First-principles data

When C1 P1 Zr2 (R-3m) is calculated with r²SCAN, the intraband plasma frequency is 5.05 eV, the Fermi-surface rms average of v<sub>F</sub> is 6.86 ×10⁵ m/s, the ρλ is 13.5 ×10⁻¹⁶ Ω m², the minimum plasma frequency is 3.55 eV, the maximum Drude plasma frequency is 5.65 eV and the product of resistivity and electron mean free path along the most favourable axis is 10.8 ×10⁻¹⁶ Ω m². We ran r²SCAN on Ag2 La3 Ni7 (R-3m) and found that its intraband plasma frequency is 2.64 eV, its Fermi-surface rms average of v<sub>F</sub> is 2.72 ×10⁵ m/s, its ρλ is 20.7 ×10⁻¹⁶ Ω m², its minimum plasma frequency is 2.22 eV, its maximum Drude plasma frequency is 3.33 eV and its product of resistivity and electron mean free path along the most favourable axis is 13.9 ×10⁻¹⁶ Ω m². When Hf2 Mg3 N6 Ta1 (C2/m) is calculated with r²SCAN, the intraband plasma frequency is 3.39 eV, the Fermi-surface rms average of v<sub>F</sub> is 5.63 ×10⁵ m/s, the ρλ is 25.1 ×10⁻¹⁶ Ω m², the minimum plasma frequency is 2.45 eV, the maximum Drude plasma frequency is 4.28 eV and the product of resistivity and electron mean free path along the most favourable axis is 16.3 ×10⁻¹⁶ Ω m². When Ti2FeCoPt2Al2 (P-4m2) is calculated with r²SCAN, the intraband plasma frequency is 3.05 eV, the Fermi-surface rms average of v<sub>F</sub> is 3.68 ×10⁵ m/s, the ρλ is 20.3 ×10⁻¹⁶ Ω m², the minimum plasma frequency is 3.03 eV, the maximum Drude plasma frequency is 3.10 eV and the product of resistivity and electron mean free path along the most favourable axis is 19.0 ×10⁻¹⁶ Ω m². When La2MgAg3Zn4 (P-4m2) is calculated with r²SCAN, the intraband plasma frequency is 5.04 eV, the Fermi-surface rms average of v<sub>F</sub> is 5.69 ×10⁵ m/s, the ρλ is 11.6 ×10⁻¹⁶ Ω m², the minimum plasma frequency is 4.33 eV, the maximum Drude plasma frequency is 5.36 eV and the product of resistivity and electron mean free path along the most favourable axis is 10.1 ×10⁻¹⁶ Ω m². When Hf1 Si1 Zn1 (Pnma) is calculated with r²SCAN, the intraband plasma frequency is 2.61 eV, the Fermi-surface rms average of v<sub>F</sub> is 5.23 ×10⁵ m/s, the ρλ is 42.2 ×10⁻¹⁶ Ω m², the minimum plasma frequency is 2.51 eV, the maximum Drude plasma frequency is 2.69 eV and the product of resistivity and electron mean free path along the most favourable axis is 39.3 ×10⁻¹⁶ Ω m². We ran r²SCAN on Fe4 Ge4 Ti3 (Immm) and found that its intraband plasma frequency is 2.31 eV, its Fermi-surface rms average of v<sub>F</sub> is 2.27 ×10⁵ m/s, its ρλ is 22.8 ×10⁻¹⁶ Ω m², its minimum plasma frequency is 1.91 eV, its maximum Drude plasma frequency is 2.50 eV and its product of resistivity and electron mean free path along the most favourable axis is 19.4 ×10⁻¹⁶ Ω m². When Ca1 Gd1 O2 (R-3m) is calculated with r²SCAN, the intraband plasma frequency is 3.42 eV, the Fermi-surface rms average of v<sub>F</sub> is 4.94 ×10⁵ m/s, the ρλ is 22.3 ×10⁻¹⁶ Ω m², the minimum plasma frequency is 2.51 eV, the maximum Drude plasma frequency is 3.79 eV and the product of resistivity and electron mean free path along the most favourable axis is 18.3 ×10⁻¹⁶ Ω m². We ran r²SCAN on Hf2IrZn (P21/m) and found that its intraband plasma frequency is 3.23 eV, its Fermi-surface rms average of v<sub>F</sub> is 4.18 ×10⁵ m/s, its ρλ is 20.9 ×10⁻¹⁶ Ω m², its minimum plasma frequency is 2.58 eV, its maximum Drude plasma frequency is 3.70 eV and its product of resistivity and electron mean free path along the most favourable axis is 16.5 ×10⁻¹⁶ Ω m². We ran r²SCAN on Ni6 Pt5 Ru1 (Immm) and found that its intraband plasma frequency is 5.10 eV, its Fermi-surface rms average of v<sub>F</sub> is 3.38 ×10⁵ m/s, its ρλ is 8.62 ×10⁻¹⁶ Ω m², its minimum plasma frequency is 4.70 eV, its maximum Drude plasma frequency is 5.54 eV and its product of resistivity and electron mean free path along the most favourable axis is 7.90 ×10⁻¹⁶ Ω m². When B2 ZrRu (Pm-3m) is calculated with r²SCAN, the intraband plasma frequency is 4.85 eV, the Fermi-surface rms average of v<sub>F</sub> is 8.11 ×10⁵ m/s and the ρλ is 17.4 ×10⁻¹⁶ Ω m². When Hf1 Mn1 Ru2 (P4/mmm) is calculated with r²SCAN, the intraband plasma frequency is 4.75 eV, the Fermi-surface rms average of v<sub>F</sub> is 5.38 ×10⁵ m/s, the ρλ is 13.0 ×10⁻¹⁶ Ω m², the minimum plasma frequency is 4.63 eV, the maximum Drude plasma frequency is 4.99 eV and the product of resistivity and electron mean free path along the most favourable axis is 12.1 ×10⁻¹⁶ Ω m². When B2 C1 La1 Pd2 (I4/mmm) is calculated with r²SCAN, the intraband plasma frequency is 4.75 eV, the Fermi-surface rms average of v<sub>F</sub> is 6.04 ×10⁵ m/s, the ρλ is 13.5 ×10⁻¹⁶ Ω m², the minimum plasma frequency is 4.09 eV, the maximum Drude plasma frequency is 5.05 eV and the product of resistivity and electron mean free path along the most favourable axis is 11.6 ×10⁻¹⁶ Ω m². We ran r²SCAN on ordered Ta<sub>1.5</sub>Nb<sub>1.5</sub>Sb (Pmm2) and found that its intraband plasma frequency is 2.41 eV, its Fermi-surface rms average of v<sub>F</sub> is 3.66 ×10⁵ m/s, its ρλ is 32.3 ×10⁻¹⁶ Ω m², its minimum plasma frequency is 2.38 eV, its maximum Drude plasma frequency is 2.45 eV and its product of resistivity and electron mean free path along the most favourable axis is 30.9 ×10⁻¹⁶ Ω m². We ran r²SCAN on Au1 Ca1 Pd1 (Imma) and found that its intraband plasma frequency is 4.32 eV, its Fermi-surface rms average of v<sub>F</sub> is 7.11 ×10⁵ m/s, its ρλ is 19.6 ×10⁻¹⁶ Ω m², its minimum plasma frequency is 3.91 eV, its maximum Drude plasma frequency is 4.79 eV and its product of resistivity and electron mean free path along the most favourable axis is 17.0 ×10⁻¹⁶ Ω m². When Pd2Pt2Au3 (C2/m) is calculated with r²SCAN, the intraband plasma frequency is 4.83 eV, the Fermi-surface rms average of v<sub>F</sub> is 3.89 ×10⁵ m/s, the ρλ is 9.84 ×10⁻¹⁶ Ω m², the minimum plasma frequency is 4.37 eV, the maximum Drude plasma frequency is 5.42 eV and the product of resistivity and electron mean free path along the most favourable axis is 7.54 ×10⁻¹⁶ Ω m². When Ca2 Ge3 Pt2 (Cmcm) is calculated with r²SCAN, the intraband plasma frequency is 3.09 eV, the Fermi-surface rms average of v<sub>F</sub> is 5.11 ×10⁵ m/s, the ρλ is 27.3 ×10⁻¹⁶ Ω m², the minimum plasma frequency is 2.37 eV, the maximum Drude plasma frequency is 3.75 eV and the product of resistivity and electron mean free path along the most favourable axis is 19.4 ×10⁻¹⁶ Ω m². We ran r²SCAN on Au4 Ge2 Zr3 (P-62m) and found that its intraband plasma frequency is 2.28 eV, its Fermi-surface rms average of v<sub>F</sub> is 2.92 ×10⁵ m/s, its ρλ is 33.5 ×10⁻¹⁶ Ω m², its minimum plasma frequency is 2.08 eV, its maximum Drude plasma frequency is 2.64 eV and its product of resistivity and electron mean free path along the most favourable axis is 28.6 ×10⁻¹⁶ Ω m². When FeGe2 (I4/mcm) is calculated with r²SCAN, the intraband plasma frequency is 2.20 eV, the Fermi-surface rms average of v<sub>F</sub> is 4.27 ×10⁵ m/s, the ρλ is 47.0 ×10⁻¹⁶ Ω m², the minimum plasma frequency is 2.13 eV, the maximum Drude plasma frequency is 2.23 eV and the product of resistivity and electron mean free path along the most favourable axis is 46.2 ×10⁻¹⁶ Ω m². When RbFePuS3 (P21/m) is calculated with r2SCAN+rVV10, the intraband plasma frequency is 0.24 eV, the Fermi-surface rms average of v<sub>F</sub> is 0.86 ×10⁵ m/s, the ρλ is 857 ×10⁻¹⁶ Ω m², the minimum plasma frequency is 0.09 eV, the maximum Drude plasma frequency is 0.29 eV and the product of resistivity and electron mean free path along the most favourable axis is 525 ×10⁻¹⁶ Ω m². When Ag1 Pd2 Sc2 (C2/c) is calculated with r²SCAN, the intraband plasma frequency is 3.33 eV, the Fermi-surface rms average of v<sub>F</sub> is 3.73 ×10⁵ m/s, the ρλ is 17.8 ×10⁻¹⁶ Ω m², the minimum plasma frequency is 2.47 eV, the maximum Drude plasma frequency is 4.11 eV and the product of resistivity and electron mean free path along the most favourable axis is 12.7 ×10⁻¹⁶ Ω m². When Au1 La4 Rh2 (I-42d) is calculated with r²SCAN, the intraband plasma frequency is 1.92 eV, the Fermi-surface rms average of v<sub>F</sub> is 1.98 ×10⁵ m/s, the ρλ is 29.6 ×10⁻¹⁶ Ω m², the minimum plasma frequency is 1.82 eV, the maximum Drude plasma frequency is 1.97 eV and the product of resistivity and electron mean free path along the most favourable axis is 28.0 ×10⁻¹⁶ Ω m². We ran r²SCAN on C1 Fe1 Hf3 (Cmcm) and found that its intraband plasma frequency is 2.25 eV, its Fermi-surface rms average of v<sub>F</sub> is 2.27 ×10⁵ m/s, its ρλ is 23.4 ×10⁻¹⁶ Ω m², its minimum plasma frequency is 1.29 eV, its maximum Drude plasma frequency is 3.12 eV and its product of resistivity and electron mean free path along the most favourable axis is 12.9 ×10⁻¹⁶ Ω m². When Dy6 Ni2 Sn1 (Immm) is calculated with r²SCAN, the intraband plasma frequency is 1.71 eV, the Fermi-surface rms average of v<sub>F</sub> is 1.81 ×10⁵ m/s, the ρλ is 33.6 ×10⁻¹⁶ Ω m², the minimum plasma frequency is 1.54 eV, the maximum Drude plasma frequency is 1.80 eV and the product of resistivity and electron mean free path along the most favourable axis is 29.7 ×10⁻¹⁶ Ω m². We ran r²SCAN on Au6 Sn3 Sr2 (P-62m) and found that its intraband plasma frequency is 3.58 eV, its Fermi-surface rms average of v<sub>F</sub> is 5.40 ×10⁵ m/s, its ρλ is 24.2 ×10⁻¹⁶ Ω m², its minimum plasma frequency is 3.01 eV, its maximum Drude plasma frequency is 4.49 eV and its product of resistivity and electron mean free path along the most favourable axis is 16.6 ×10⁻¹⁶ Ω m². We ran r²SCAN on C2 Cu1 Ga1 Hf4 (P-6m2) and found that its intraband plasma frequency is 3.67 eV, its Fermi-surface rms average of v<sub>F</sub> is 3.94 ×10⁵ m/s, its ρλ is 16.2 ×10⁻¹⁶ Ω m², its minimum plasma frequency is 2.29 eV, its maximum Drude plasma frequency is 4.19 eV and its product of resistivity and electron mean free path along the most favourable axis is 12.6 ×10⁻¹⁶ Ω m². We ran r²SCAN on Ag1 Ca2 Pt3 Sn4 (P-4m2) and found that its intraband plasma frequency is 4.69 eV, its Fermi-surface rms average of v<sub>F</sub> is 6.80 ×10⁵ m/s, its ρλ is 15.7 ×10⁻¹⁶ Ω m², its minimum plasma frequency is 3.02 eV, its maximum Drude plasma frequency is 5.33 eV and its product of resistivity and electron mean free path along the most favourable axis is 12.1 ×10⁻¹⁶ Ω m². When C3 Ga2 N3 Ti8 (P-3m1) is calculated with r²SCAN, the intraband plasma frequency is 2.31 eV, the Fermi-surface rms average of v<sub>F</sub> is 2.68 ×10⁵ m/s, the ρλ is 26.4 ×10⁻¹⁶ Ω m², the minimum plasma frequency is 1.62 eV, the maximum Drude plasma frequency is 2.58 eV and the product of resistivity and electron mean free path along the most favourable axis is 21.2 ×10⁻¹⁶ Ω m². When Au2 In1 Lu1 (Fm-3m) is calculated with r²SCAN, the intraband plasma frequency is 6.96 eV, the Fermi-surface rms average of v<sub>F</sub> is 9.77 ×10⁵ m/s and the ρλ is 10.8 ×10⁻¹⁶ Ω m². We ran r²SCAN on Ni1 Pt1 Sn1 (P2<sub>1</sub>/m) and found that its intraband plasma frequency is 4.39 eV, its Fermi-surface rms average of v<sub>F</sub> is 4.54 ×10⁵ m/s, its ρλ is 12.7 ×10⁻¹⁶ Ω m², its minimum plasma frequency is 4.13 eV, its maximum Drude plasma frequency is 4.75 eV and its product of resistivity and electron mean free path along the most favourable axis is 11.6 ×10⁻¹⁶ Ω m². When Ce1 Cu1 Si1 (P6<sub>3</sub>/mmc) is calculated with r²SCAN, the intraband plasma frequency is 1.80 eV, the Fermi-surface rms average of v<sub>F</sub> is 2.35 ×10⁵ m/s, the ρλ is 46.0 ×10⁻¹⁶ Ω m², the minimum plasma frequency is 0.86 eV, the maximum Drude plasma frequency is 2.12 eV and the product of resistivity and electron mean free path along the most favourable axis is 35.0 ×10⁻¹⁶ Ω m². We ran r²SCAN on Ni1 Pd2 Ti1 (P4/mmm) and found that its intraband plasma frequency is 2.63 eV, its Fermi-surface rms average of v<sub>F</sub> is 3.77 ×10⁵ m/s, its ρλ is 33.6 ×10⁻¹⁶ Ω m², its minimum plasma frequency is 2.59 eV, its maximum Drude plasma frequency is 2.65 eV and its product of resistivity and electron mean free path along the most favourable axis is 33.1 ×10⁻¹⁶ Ω m².